At the PBE0 level, PbSbF5 (space group Cm) shows an E_f of -2.38 eV per atom.